Calculated properties

We ran r2SCAN+rVV10 on Cs2ReIBr5 (space group I4mm) and found that its formation energy per atom is -1.2 eV/atom.
When Sr3InP3 (space group No. 64) is calculated with r2SCAN + spin-orbit coupling, the valence-band spin splitting is 0.00 meV, the k-linear spin-splitting coefficient of the valence band is 0.00 eV Å, the CB spin splitting is 0.00 meV and the spin-splitting strength α in the conduction band is 0.00 eV Å.
We ran r2SCAN meta-GGA on LaAu5Zn (space group No. 119) and found that its electronic density of states N(E_F) with SO coupling is 0.37 per eV per atom.
When Sc5Si3 (space group No. 140) is calculated with r2SCAN meta-GGA (remark: metallic, and in good metals electrons carry most of the heat), the Pugh ratio (K/G) is 1.72, the speed of longitudinal sound waves is 6.93 km/s, the speed of sound (transverse waves) is 3.97 km/s, the average speed of sound is 4.41 km/s, the T_D is 487 K and the minimal lattice thermal conductivity (k_min) is 1.1 W m⁻¹ K⁻¹.
When Pd2AuSb (space group No. 225) is calculated with r2SCAN meta-GGA, the incompressibility is 146 GPa.
When CsNa2CuO2 (space group No. 139) is calculated with HSE06 hybrid DFT, the computed VBM–CBM gap is 3.5 eV.
When MnPO4 (space group No. 15) is calculated with r2SCAN+U, the m_e* (DOS) is 3.0 mₑ, the effective density of states for electrons at T = 300 K is 1.3e+20 cm^-3, the energy separation to the next conduction band of the same spin is 0.00 eV, the hole effective mass is 15 mₑ, the m*_DOS,h is 17 mₑ and the valence band effective density of states N_v at 300 K is 1.8e+21 cm^-3.
We ran r2SCAN meta-GGA on Hf3RuAl3Si2 (space group No. 189) and found that its electron occupation of the 5d subshell per hafnium atom is 3.1, its normalized first moment of the occupied Hf 5d projected density of states about E_F is -2.89 eV, its electron occupation of the 4d subshell per ruthenium atom is 7.6, its normalized first moment of the occupied Ru 4d projected density of states about E_F is -2.82 eV, its electron occupation of the 3p subshell per aluminum atom is 2.2 and its normalized first moment of the occupied Al 3p projected density of states about E_F is -4.28 eV.
When Cs2Ag2ZrS4 (space group No. 21) is calculated with r2SCAN+rVV10 shifted to the HSE06 gap, the lowest photon energy with direct absorption coefficient α_dir ≥ 1 μm⁻¹ is 3.68 eV, the computed excess of the optical onset over the energy gap is 0.59 eV, the lowest photon energy with direct absorption coefficient α_dir ≥ 10 μm⁻¹ is 3.87 eV, the α_direct at λ = 589 nm is 0.00 per μm and the photovoltaic efficiency limit of a 0.5 μm film from direct optical transitions is 0.5 %.
We ran r2SCAN meta-GGA on TiW7 (space group No. 229) and found that its reflectivity for light of wavelength 450 nm is 53 %, its reflectivity for light of wavelength 550 nm is 56 %, its reflectivity for light of wavelength 633 nm is 60 % and its reflectivity for light of wavelength 650 nm is 61 %.
When K2Y2US6 (space group C2/m) is calculated with r2SCAN+rVV10 shifted to the HSE06 gap, the long-wavelength limit of the optical refractive index n_∞ is 2.06, the optical dielectric constant is 4.25, the index of refraction at 589 nm is 2.13, the Δn(λ → ∞) is 0.151, the birefringence at a wavelength of 589 nm is 0.183 and the Abbe value is 18.
We ran r2SCAN meta-GGA on Pb6In10S21 (space group C2/m) and found that its hydrostatic bulk modulus is 59.8 GPa.
When CuCrTeO6 (space group P42nm) is calculated with r2SCAN meta-GGA, the size of the spin moment per copper atom with spin-orbit interaction included is 0.94 Bohr magnetons, the size of the spin moment per chromium atom with spin-orbit interaction included is 2.14 Bohr magnetons and the net spin moment with SOC is 1.00 μB per formula unit.
We ran r2SCAN+rVV10 on Sr2Ga (space group No. 12) and found that its second-order elastic constant C46 is -3.0 GPa.
When pyroxene SrMnGe2O6 is calculated with r2SCAN+U, the second-order elastic constant C11 is 173 GPa, the second-order elastic constant C12 is 78.6 GPa, the second-order elastic constant C13 is 69.0 GPa, the second-order elastic constant C22 is 139 GPa, the second-order elastic constant C23 is 66.3 GPa and the second-order elastic constant C33 is 190 GPa.
We ran r2SCAN+rVV10 on K3Bi3US8 (space group No. 166) and found that its magnetic moment is 0.0 μB per atom.
When ScNbO4 (space group No. 30) is calculated with r2SCAN meta-GGA, the electron occupation of the 3d subshell per scandium atom is 1.1, the centre of gravity of the occupied Sc 3d states with respect to the top of the valence band is -2.57 eV, the electron occupation of the 4d subshell per niobium atom is 2.5, the centre of gravity of the occupied Nb 4d states with respect to the top of the valence band is -3.55 eV, the electron occupation of the 2p subshell per oxygen atom is 4.9 and the centre of gravity of the occupied O 2p states with respect to the top of the valence band is -2.11 eV.
We ran r2SCAN meta-GGA on NbAgAu (space group P4/nmm) and found that its density of states at the Fermi level is 0.36 per eV per atom.
When Ba2PdPt2 (space group Immm) is calculated with r2SCAN meta-GGA, the L* is 71, the a* is -1, the b* value is 1 and the C*_ab is 1.
When Na2Te2O7 (space group Imma) is calculated with r2SCAN meta-GGA, the electron effective mass along [010] is 0.40 mₑ, the electron effective mass along a is 0.48 mₑ and the electron effective mass m_e* along the c direction is 0.50 mₑ.
When BiMn2Cl8 (space group No. 2) is calculated with r2SCAN+U+rVV10, the average QTAIM charge of Bi is 1.74 e, the average QTAIM charge of Mn is 1.53 e and the average QTAIM charge of Cl is -0.60 e.
We ran r2SCAN+rVV10 on C12H16AuS8 (space group No. 1) and found that its minimum carbon–hydrogen bond distance d_min is 1.09 angstrom, its shortest C–C bond length is 1.37 angstrom, its minimum carbon–sulfur bond distance d_min is 1.74 angstrom and its minimum gold–sulfur bond distance d_min is 2.31 angstrom.
When RbFeRu2O8 (space group C2/m) is calculated with r2SCAN+U, the m_e* (DOS) is 4.4 mₑ, the effective density of states for electrons at T = 300 K is 2.3e+20 cm^-3, the energy separation to the next conduction band of the same spin is 0.13 eV, the hole effective mass is 1.8 mₑ, the m*_DOS,h is 2.2 mₑ and the valence band effective density of states N_v at 300 K is 7.9e+19 cm^-3.
We ran r2SCAN meta-GGA on Sc9HfAl2 (space group P4/mmm) and found that its largest local spin moment inside an integration sphere is 0.50 Bohr magnetons.
When FeRuAl2 (space group P2/m) is calculated with r2SCAN meta-GGA, the electron occupation of the 3d subshell per iron atom is 6.9, the normalized first moment of the occupied Fe 3d projected density of states about E_F is -2.38 eV, the electron occupation of the 4d subshell per ruthenium atom is 7.7, the normalized first moment of the occupied Ru 4d projected density of states about E_F is -2.40 eV, the electron occupation of the 3p subshell per aluminum atom is 2.2 and the normalized first moment of the occupied Al 3p projected density of states about E_F is -3.96 eV.
We ran r2SCAN+U on Sr2FePuO6 (space group No. 14) and found that its magnetic moment is 0.8 μB per atom.
When LiSr2PaS5 (space group Cmc21) is calculated with r2SCAN+rVV10 shifted to the HSE06 gap, the real part of the refractive index for E ∥ a at 589 nm is 2.57, the refractive index along the b axis at 589 nm is 2.65 and the n (E ∥ c, λ = 589 nm) is 2.40.
We ran r2SCAN shifted to the HSE06 gap on RbTlMgF4 (space group No. 107) and found that its lowest photon energy with direct absorption coefficient α_dir ≥ 1 μm⁻¹ is 5.35 eV, its computed excess of the optical onset over the energy gap is 0.00 eV, its lowest photon energy with direct absorption coefficient α_dir ≥ 10 μm⁻¹ is 5.36 eV, its α_direct at λ = 589 nm is 0.00 per μm and its photovoltaic efficiency limit of a 0.5 μm film from direct optical transitions is 0.0 %.
When ordered YAs0.5P0.5 (space group No. 166) is calculated with r2SCAN meta-GGA, the incompressibility is 86 GPa.
We ran r2SCAN+rVV10 on Rb3K3MgBr8 (space group No. 166) and found that its average atomic basin volume of rubidium from Bader analysis is 28.6 Å3, its average atomic basin volume of potassium from Bader analysis is 22.1 Å3, its average atomic basin volume of magnesium from Bader analysis is 6.2 Å3 and its average atomic basin volume of bromine from Bader analysis is 44.0 Å3.
When Cs3Rb3AlF8 (space group No. 166) is calculated with r2SCAN meta-GGA, the absolute value of the nuclear quadrupole coupling constant of rubidium is 22.3 MHz, the highest nuclear quadrupole resonance frequency of rubidium is 11.1 MHz, the Al-site V_zz is 0.08 ×10²¹ V/m², the EFG asymmetry parameter η at the Al site is 0.00, the absolute value of the nuclear quadrupole coupling constant of aluminum is 0.282 MHz and the highest nuclear quadrupole resonance frequency of aluminum is 0.085 MHz.
We ran HSE06 hybrid DFT on KWO2F3 (space group No. 74) and found that its computed smallest direct gap is 5.81 eV, its computed E_gap with SO coupling is 5.66 eV and its computed direct band gap with SOC is 5.67 eV.